DFT results

| Compound | Space group | Theory | Remark | Energy of mixing ΔE$_{mix}$ (reference states: In$_2$S$_2$Se and Al$_2$S$_2$Se, both in space group I41md) [meV per atom] |
|---|---|---|---|---|
| AlInS$_2$Se | Cc | LDA | doubtful: it includes the strain energy of another functional's geometry | -5.393 |